Calculated properties

r²SCAN predicts that a neutral V vacancy (site 5 of 5) in V14MoIr (P4/mmm) (32-atom cell, from the pure elements) has a formation energy of 3.01 eV.

BEEF-vdW predicts that a neutral Y vacancy (7-fold site) in GaIr4Y4 (#12) (27-atom cell, μi = μi(pure element)) (remark: doubtful: it includes the strain energy of another functional's geometry) has a formation energy of 3.71 eV.

PET-OMat-S (machine-learned potential) predicts that a neutral Pd-on-Pt antisite defect (next to 1 Ni, 7 Pd and 4 Pt) in NiPd3Pt4 (#12) (32-atom cell, μi = μi(pure element)) has a formation energy of 0.04 eV.

r2SCAN+SOC gives a neutral Zr-on-Nb antisite (site 1 of 2) in ZrNb3N4 (P-6m2) (32-atom cell, from the pure elements) a formation energy of -1.06 eV.

HSE gives a neutral Sn-on-S antisite defect (site 4 of 6) in SnMo2S6 (#156) (36-atom cell, μi = μi(pure element)) (remark: doubtful: it includes the strain energy of another functional's geometry) a formation energy of 3.10 eV.

SevenNet-0 (machine-learned potential) predicts that a neutral S vacancy (site 2 of 9) in ordered Hf0.6Zr0.4S1.8Se0.2 (#156) (45-atom cell, μi = μi(pure element)) (remark: doubtful: it includes the strain energy of another functional's geometry) has a formation energy of 2.42 eV.

MS0 gives a neutral Cu-on-Co antisite defect in Al6Cu2CoIr (#156) (40-atom cell, μi = μi(pure element)) (remark: doubtful: it includes the strain energy of another functional's geometry) a formation energy of 0.34 eV.

N12 gives a neutral Pt vacancy (site 2 of 3) in Pt5PdGe2Si (Cm) (27-atom cell, from the pure elements) (remark: doubtful: it includes the strain energy of another functional's geometry) a formation energy of 1.57 eV.

SevenNet-l3i5 (machine-learned potential) gives a neutral W vacancy (next to 3 Nb and 5 W) in W2Nb (#164) (Nb-rich limit, 36-atom supercell) a formation energy of 2.83 eV.

OFR2 gives a neutral Bi-on-Ca antisite defect in BiPd3Ca (#74) (30-atom cell, μi = μi(pure element)) (remark: doubtful: it includes the strain energy of another functional's geometry) a formation energy of 1.45 eV.

GGA-PBEsol predicts that a neutral Zr-on-Cu antisite (site 1 of 3) in YZr2Cu9 (R-3m) (36-atom cell, from the pure elements) has a formation energy of 0.89 eV.

MACE-MPA-0 (machine-learned potential) predicts that a neutral In-on-Ga antisite in La3In3Ga (P-1) (28-atom cell, from the pure elements) has a formation energy of 0.21 eV.

GGA-PBEsol predicts that a neutral Bi-on-Ge antisite defect (site 1 of 2) in Ge2BiSbSe5 (#8) (36-atom cell, μi = μi(pure element)) has a formation energy of 0.02 eV.

PET-OMAD-S (machine-learned potential) predicts that a neutral Pd vacancy (site 1 of 2) in Pd3Ir (#139) (Ir-rich limit, 32-atom supercell) has a formation energy of 1.69 eV.

BEEF-vdW gives a neutral Cu interstitial in TaW3S7Se (Pm) (24-atom cell, from the pure elements) (remark: doubtful: it includes the strain energy of another functional's geometry) a formation energy of 0.34 eV.

PET-OMat-S (machine-learned potential) gives a neutral Pd vacancy (site 3 of 5) in Pd14CrV (#123) (32-atom cell, μi = μi(pure element)) a formation energy of 1.56 eV.

SCAN gives a neutral Mo-on-Te antisite (next to 1 Mo and 2 W) in a sheet of W2MoS4Te2 (27-atom cell, from the pure elements) (remark: doubtful: it includes the strain energy of another functional's geometry) a formation energy of 4.07 eV.

HSE predicts that a neutral Zn interstitial in ZnGaInO4 (#160) (28-atom cell, μi = μi(pure element)) (remark: doubtful: it includes the strain energy of another functional's geometry) has a formation energy of 4.39 eV.

GGA-PBEsol predicts that a neutral Cd vacancy (site 1 of 3) in Pb4Cd3SnSe8 (Pm) (32-atom cell, from the pure elements) has a formation energy of 1.25 eV.

r²SCAN predicts that a neutral Mg-on-Au antisite (9-fold site) in SrMg6Au4 (P-6m2) (33-atom cell, from the pure elements) has a formation energy of 2.65 eV.

HSE predicts that a neutral Pt-on-La antisite defect in Pt8La2P (#8) (33-atom cell, μi = μi(pure element)) (remark: doubtful: it includes the strain energy of another functional's geometry) has a formation energy of 5.88 eV.

r²SCAN gives a neutral Mn vacancy (14-fold site) in Ga4Mn3 (#166) (Ga-rich limit, 28-atom supercell) (remark: doubtful) a formation energy of 0.37 eV.

rev-vdW-DF2 predicts that a neutral Sr vacancy in ordered SrPd2Ga1.5Al0.5 (#115) (40-atom cell, μi = μi(pure element)) (remark: doubtful: it includes the strain energy of another functional's geometry) has a formation energy of 3.07 eV.

GGA-PBEsol predicts that a neutral Rh vacancy (11-fold site) in ScRh6As4 (P-6m2) (33-atom cell, from the pure elements) has a formation energy of 0.88 eV.

r²SCAN gives a neutral Ga-on-Mg antisite defect in GaCuPdY3Mg3 (#143) (27-atom cell, μi = μi(pure element)) a formation energy of -0.77 eV.

HSE predicts that a neutral Ga-on-N antisite defect in GaSc3N (#221) (35-atom cell, μi = μi(pure element)) (remark: doubtful: it includes the strain energy of another functional's geometry) has a formation energy of 7.73 eV.

GGA-PBEsol predicts that a neutral Ag-on-Sc antisite in ScAg2Zn (P4mm) (32-atom cell, from the pure elements) has a formation energy of 0.70 eV.

r²SCAN gives a neutral Zr vacancy in Zr3Y5N8 (#166) (32-atom cell, μi = μi(pure element)) a formation energy of 5.26 eV.

HSE gives a neutral Pd vacancy (next to 3 Au, 4 Pd and 5 Pt) in AuPd4Pt3 (#12) (32-atom cell, μi = μi(pure element)) (remark: doubtful: it includes the strain energy of another functional's geometry) a formation energy of 1.09 eV.

r2SCAN+SOC predicts that a neutral Sn-on-La antisite defect (next to 2 La, 2 Pd and 5 Sn) in Sn3PdLa4 (#25) (32-atom cell, μi = μi(pure element)) (remark: doubtful: it includes the strain energy of another functional's geometry) has a formation energy of 2.15 eV.

HSE predicts that a neutral Lu vacancy in Cs2Lu2Bi2S (I4/mmm) (35-atom cell, from the pure elements) (remark: doubtful: it includes the strain energy of another functional's geometry) has a formation energy of 3.15 eV.

SevenNet-l3i5 (machine-learned potential) gives a neutral Sn-on-Ag antisite in Pd9Ag2Sn (P4/mmm) (24-atom cell, from the pure elements) a formation energy of -2.17 eV.